Compound & Case & Functional & Softest optical mode frequency at q = 0 (negative if unstable) [cm^-1] & Phonon-limited basal-plane resistivity at 300 K [micro-ohm cm] & Phonon contribution to the c-axis resistivity at 300 K [micro-ohm cm] & Electron-phonon coupling constant λ & Electron mean free path λ (300 K) [nm] & measured \\
\hline
D022 titanium trialuminide & +1.5% biaxial strain in the (001) plane & r2SCAN & 201.1 & 11.15 & 11.63 & 0.188 & 13.66 & TiAl3 (I4/mmm): resistivity = 20 μΩ cm (film, approximate value) \\